OsVSr4O8 (Cmmm, no. 65) | PBE+U | magnetic moment: 0.13 μ_B/atom
Ag3Co (P-6m2, no. 187) | RPBE | magnetic moment: 0.46 μ_B/atom
TiCr2NbO8 (Cmmm), on the lattice of TiRu2NbO8 | LDA | magnetic moment: 0.42 μ_B/atom
VWS4 (P-6m2, no. 187), -3% (0001) biaxial strain | PBE | magnetic moment: 0.10 μ_B/atom
L11 PtCo (R-3m) | optB88-vdW | magnetic moment: 1.08 μ_B/atom; vs measured: PtCo (tetragonal, P4/mmm): saturation moment per atom = 1.18 μB
Ni7Fe (Cmmm, no. 65), uniaxial strain ∥ [001]: +2.4%, transverse dimensions constant | PBEsol | magnetic moment: 0.87 μ_B/atom
Mn (Im-3m, no. 229) | PBE | magnetic moment: 0.80 μ_B/atom
double perovskite La2CrFeO6 (R-3) | AM05 (remark: not the ground state) | magnetic moment: 0.75 μ_B/atom
SrCo4CrO7 (Cmc21) | PBE+U | magnetic moment: 0.15 μ_B/atom
TaCrC2 (P4/mmm), on the lattice of TaMoC2 | WC | magnetic moment: 0.57 μ_B/atom
AgCuNiPd (Cm, no. 8) | PBE | magnetic moment: 0.11 μ_B/atom
ordered MnS0.5Te0.5 (P-6m2, no. 187), +3.6% [11-20]/[0001] shear strain | r2SCAN+rVV10 | magnetic moment: 0.00 μ_B/atom
Na4RuO4 (I4/m) | PBE | magnetic moment: 0.22 μ_B/atom
FeMgF4 (Cmmm, no. 65), uniaxial strain ∥ [001]: -2.25%, transverse dimensions constant | PBE | magnetic moment: 0.67 μ_B/atom
HfTi2VO8 (Pm), +2.4% uniaxial strain along [100], other dimensions held | LDA | magnetic moment: 0.08 μ_B/atom
Gd3Ni7B2 (P63/mmc) | PBE+U | magnetic moment: 1.78 μ_B/atom; vs measured: saturation moment per atom = 1.74 μB (4.2 K, at 7 T)